a vacuum-separated HfO<sub>2</sub> (111) slab containing 3 cation layers and constructed from the monoclinic structure (space group P21/c) (each face losing 4 O per 49 Å² and gaining 2 F for every O lost) was studied in r2SCAN+rVV10 (remark: not checked against measurements), where its surface stress along the 7.26 Å cell edge (tensile positive) equals -0.03 N/m, its surface stress perpendicular to the 7.26 Å cell edge (tensile positive) equals 1.49 N/m and its absolute off-diagonal component of the surface stress tensor, with one axis along the 7.26 Å cell edge equals 0.95 N/m.

Within r2SCAN+rVV10//rev-vdW-DF2, the reaction N2H4* → NH2NH* + H* on Ir(111) precovered with 1.9 acac per nm² (1.61 nm² cell, acac: acetylacetonate) (remark: the same calculation in rev-vdW-DF2 missed its lab check on clean surfaces' barriers) is found to have a forward barrier E<sub>a</sub>,fwd, referenced to the adsorbed reactant of 0.66 eV and a reverse activation barrier from the separately adsorbed products of 0.84 eV.

clean 4H-SiC(11-20) after uptake of 14.9 HF/nm² (surface unit cell of 1.07 nm²) was studied in r2SCAN+rVV10 (remark: a rebuilt layer, which a real surface needn't reach), where its Q<sub>Bader</sub> (mean, before modification) of surface C that ends up bonded to 1 added H equals -2.82 e, its mean Bader charge of surface C bonded to 1 added H, after modification equals -2.24 e, its starting mean length of the surviving C–Si back bonds at surface C to which 1 added H will be bonded equals 1.849 Å and its mean d(C–Si) of intact back bonds, post-modification, surface C with 1 added H equals 1.863 Å.

Br<sub>i</sub> diffusion in Ti<sub>2</sub>N [P4<sub>2</sub>/mnm] was studied in r2SCAN meta-GGA (remark: not checked against measurements; the small cell strains the saddle, raising its energy), where its 3D migration energy barrier E<sub>m</sub> without zero-point correction equals 2.36 eV and its activation barrier for 3D migration including zero-point vibrational energy equals 2.35 eV.

the homogeneous gas-phase protolytic reaction between RhCl3F3 and HCl producing RhCl4F2 and HF was studied in PW6B95-D3(BJ)//ωB97X-D3(BJ) (remark: the same calculation in ωB97M-V missed its lab check on activation energies; a ground state's spin is unsure; a species has a lower, rearranged form), where its ΔH‡ for the quartet channel at T = 298 K referenced to the isolated reactants equals -20.2 kJ/mol.

Within optB88-vdW//rev-vdW-DF2, the reaction IrCl(CO)3* + Al* → Ir(CO)3* + AlCl* on Al/Ir-terminated IrAl(110) precovered with 3.9 Al per nm² (1.02 nm² surface supercell) (remark: the same calculation in rev-vdW-DF2 missed its lab check on clean surfaces' barriers; an adsorbed state may be short-lived; it may split as it lands; only an estimate, as no saddle converged; the top lies below the separated reactants or products) is found to have a reaction barrier referenced to the separately adsorbed reactants of -0.16 eV.

Within r2SCAN+rVV10//rev-vdW-DF2, the loss of one O atom from adsorbed HCOOH to the Mo(110) surface, leaving CHOH* and O*, at a N(CH<sub>3</sub>)<sub>2</sub> precoverage of 4.5 per nm² (1.12 nm² surface supercell) (remark: the same calculation in rev-vdW-DF2 missed its lab check on clean surfaces' barriers; the layer rearranges into a higher form than its reference, and a lower one may exist) is found to have a forward barrier E<sub>a</sub>,fwd, referenced to the adsorbed reactant of 0.33 eV, a reverse activation barrier from the separately adsorbed products of 1.95 eV and a change in apparent activation energy relative to the clean surface, both measured from the gas phase of 0.67 eV.

An O atom (bonded to 1 Ga and 3 Zn; 3.30 Å from the defect) at an O vacancy holding one H (charge -1; as H on metal; the missing O was bonded to 1 Ga and 2 Zn; nearest metals Zn at 1.5 Å, Zn at 2.1 Å, Ga at 2.7 Å, Ga at 2.9 Å and Ga at 3.4 Å) in a-GaZnO (Ga:Zn = 1:1) was studied in r2SCAN meta-GGA (remark: not checked against measurements; a learned potential made the glass; metals trap two of the electrons; without the cell's charged background, about 0.2 eV higher per unit of positive charge; with the core hole its sign may differ), where its O 1s binding energy shift in the initial-state approximation, relative to the O mean in the pristine film equals 0.12 eV and its initial-state oxygen 1s core-electron binding energy minus that of the same atom without the defect equals 0.17 eV.

Within PBEsol ΔSCF on r2SCAN geometries, an N atom (bonded to 6 Ta at 2.19 to 2.29 Å; 3.1 Å from the defect's centre; 2.3 Å into the electrode from the electrode's outer plane) at an N vacancy (in the electrode's outer plane) in a stack of TaN(001)–amorphous Al<sub>2</sub>O<sub>3</sub>–TaN(001) junction with O added at an areal density of 4.8 nm⁻² (remark: atoms' shifts narrowly missed their lab check; one small model of the interface; the stack has a lower, rebuilt form) is found to have a ΔE<sub>B</sub>(N 1s) relative to the same atom in the defect-free system of -0.33 eV, a contribution of initial-state effects to the nitrogen 1s XPS shift compared with the same atom without the defect of -0.23 eV and a ΔE<sub>B</sub>^final(N 1s), screening term only, vs. the same atom without the defect of -0.10 eV.

the reaction Mo(NH3)(PF3)5* → Mo(NH2)(PF3)5* + H* on Mo/N-terminated β-Mo2N(001) was studied in r2SCAN+rVV10//rev-vdW-DF2 (remark: this method puts whole depositions too far uphill), where its energy change of the surface reaction, each species adsorbed on its own equals -1.06 eV.

The band of the O-H stretch of weakly hydrogen-bonded OH bonded to Si (the lower in wavenumber of 2 such; 2 modes per cell) at the reacting site before the step O-SiMe3* + Si2Cl6 → O-Si(SiCl3)Cl2* + SiMe3Cl (earlier: SiMe3(NMe2) binds at O-H and loses NMe2 as HNMe2; SiCl3 = trichlorosilyl) on (101) surface of α-cristobalite SiO<sub>2</sub> with 4.9 Q³ silanols/nm² (1.6 nm² supercell) was studied in GGA-PBEsol (remark: not checked against measurements), where its infrared intensity per cell for polarization perpendicular to the surface equals 24 km/mol.

the reaction Si2H6* + I* → SiH3SiH2* + HI* on Si-terminated NbSi2(10-12) precovered with 5.2 I per nm² (1.53 nm² cell) was studied in rev-vdW-DF2 (remark: the barrier may be too high, as the path starts above the reactants' lowest state; the layer rearranges into a higher form than its reference, and a lower one may exist), where its silicon-hydrogen distance in the activated complex (bond being broken) equals 1.90 Å, its forming H-I bond distance at the TS equals 1.90 Å, its ν‡ (magnitude of the imaginary frequency, fixed slab) equals 428 1/cm, its net adsorbate charge at the transition state from Bader analysis equals -0.21 e and its zero-point energy correction to the forward activation energy equals -0.11 eV.

Ru<sub>Ga</sub> in CuAu-type In<sub>0.5</sub>Ga<sub>0.5</sub>As (In and Ga in alternate (001) planes (the real alloy is mostly random), charge +1, atom: As with 1 Ru at 2.37 Å, 1 Ga at 2.53 Å and 2 In at 2.67 Å, 2.4 Å from the defect) was studied in r2SCAN ΔSCF (remark: such values missed their lab check; one k-point can split like atoms by about 0.3 eV), where its change in arsenic 3d binding energy from its perfect-crystal value equals 0.28 eV, its initial-state contribution to the As 3d core-level shift relative to the perfect crystal equals 0.43 eV and its final-state relaxation contribution to the As 3d BE shift from the perfect-lattice value equals -0.15 eV.

Si-Si bond cleavage in Si(SiH<sub>3</sub>)<sub>2</sub>(OH)-SiH<sub>3</sub> (a cluster model of silicon) by NH<sub>3</sub> in aqueous solution (3 extra explicit H2O, [etchant] = 1 M, direct, adduct-free alternative to the lowest pathway found) was studied in ωB97M-V/SMD//B3LYP-D4 (remark: this method missed its lab check), where its effective activation Gibbs energy at 25 °C (maximum rise above the lowest preceding minimum, reactants included) equals 117.5 kJ/mol.

Ti(OiPr)4 adsorbed on amorphous Al2O3 with 7.2 F per nm² (molecular adsorbate, areal density 0.45 nm⁻²) was studied in rev-vdW-DF2//r2SCAN+rVV10 (remark: not checked against measurements; one small patch, and a learned potential made the glass; the surface is metastable, as it has a lower form; a bond of the surface opens), where its adsorption energy E<sub>ads</sub> (negative = exothermic) equals -2.49 eV.

Within HSE06 on r2SCAN+rVV10 geometries, polar orthorhombic (Pca21) HfO2 with Y on 6.25% of the cation sites and Nb on 6.25% of the cation sites ((001) film at 0% biaxial strain, one quasi-random Hf28Y2Nb2O64 cell, uniform polarization reversal with oxygen crossing the cation planes, through Pbcm) (remark: not checked against measurements) is found to have a transition-state energy for polarization switching, relative to the initial polar state of 187.7 meV per formula unit.

Within DD-PBE0 on HSE06 geometries, the (Cr<sub>i</sub>–Au<sub>Si</sub>) defect complex in diamond cubic Si [Fd-3m] (charge 0, spin 3/2, about C3v symmetry, nucleus: Si with 4 Si at 2.36 to 2.42 Å and 1 Cr at 2.75 Å, 2.75 Å from the atom with the most spin, mean of 3 alike) (remark: may be spin-contaminated; sensitive to the k-mesh) is found to have a site spin magnetisation (Voronoi-cell integration) of 0.045 electrons.

An O atom (bonded to 1 In and 3 Zn; 3.23 Å from the defect) at an O vacancy (charge 0; the missing O was bonded to 1 In and 3 Zn; nearest metals Zn at 1.5 Å, Zn at 1.7 Å, Zn at 1.8 Å, In at 2.8 Å and In at 2.9 Å) in amorphous In-Zn oxide (In:Zn = 1:2) was studied in HSE06 on r2SCAN geometries (remark: such values missed their lab check; a learned potential made the glass), where its C_Q(¹⁷O) equals 2.69 MHz.

An O atom (bonded to 3 In and 1 Zn at 2.15 to 2.39 Å) in a-InZnO (In:Zn = 2:1) (defect-free, melt-quenched sample 5) was studied in r2SCAN with semicore states (remark: such values missed their lab check; a learned potential made the glass; the sign means little, as η is near 1), where its C_Q(¹⁷O) equals 2.68 MHz.

Within LAK with a full core hole on r2SCAN geometries, an O atom (neighbours Ga at 1.93 Å (which has 5 O), In at 2.11 Å (6 O), In at 2.27 Å (6 O)) in amorphous In-Ga-Zn oxide (In:Ga:Zn = 1:4:1) (defect-free, quenched sample 2, 1 eV broadening, energy scale calibrated to ZnO's measured peak) (remark: such values missed their lab check; a learned potential made the glass) is found to have an O K-edge onset energy (σ = 0.25 Mb) of 531.17 eV, a center of mass of the O K-edge XAS spectrum between 528 and 548 eV of 538.49 eV, a X-ray absorption peak energy E<sub>p</sub> (O K edge, 1st of 5 peaks) of 532.7 eV, an O K-edge XAS peak position (peak 2 of 5) of 534.1 eV, an oxygen K-edge NEXAFS peak position (3rd peak out of 5) of 538.6 eV and an O K-edge XAS peak position (4th of 5 peaks) of 543.1 eV.

Within HSE06 hybrid DFT, Ce<sub>Si</sub> in alpha-Si<sub>3</sub>N<sub>4</sub> (Wyckoff 6c, CN = 4 (N), d<sub>avg</sub> = 1.74 Å) (remark: not checked against measurements) is found to have a zero-phonon energy for electron capture at a centre of charge 0 of 3.22 eV, a relaxation energy for electron capture in charge state 0 of 1.13 eV, an emission maximum assuming radiative electron capture by a center of charge 0 of 2.10 eV and a FWHM at 300 K of the luminescence from electron capture by a centre of charge 0 of 0.73 eV.

Within ωB97M(2) with measured sublimation enthalpies, the reaction Ru(hfac)2(CO)2(g) + CH3CH2OH(g) → Ru(s) + 2 Hhfac(g) + CH3CHO(g) + 2 CO(g) (Hhfac: hexafluoroacetylacetone (enol), hfac: hexafluoroacetylacetonate) (remark: the same calculation in ωB97M-V missed its lab check) is found to have a reaction enthalpy at 298 K of 2.39 eV.

The (P<sub>Si</sub>–La<sub>Hf</sub>) defect complex in HfSiO<sub>4</sub> [I4<sub>1</sub>/amd] (charge +1, spin 1/2, about C2v symmetry, nucleus: O with 1 Si at 1.61 Å and 2 Hf at 2.09 to 2.34 Å, 4.18 Å from the atom with the most spin, mean of 2 alike) was studied in PBEsol on HSE06 geometries (remark: not a gapped ground state in this method), where its Fermi contact hyperfine coupling a<sub>iso</sub> of ¹⁷O equals -3.17 MHz, its electron–nuclear dipolar coupling constant T for ¹⁷O (A∥ = A<sub>iso</sub> + 2T) equals -6.30 MHz, its electric quadrupole interaction constant eQV_zz/h of O-17 equals 2.57 MHz and its site spin magnetisation (Voronoi-cell integration) equals 0.046 electrons.

germanium interstitial in amorphous hydrogenated silicon, 10 at.% hydrogen (in charge state 0, mean value across supercells) was studied in r2SCAN meta-GGA (remark: a learned potential made the glass), where its net spin moment at the initial site of the migration path equals 0.0 μ_B, its nearest-neighbor distance of Ge in the initial state of migration equals 2.07 Å and its distortion energy of the amorphous matrix in the initial state of migration equals 3.01 eV.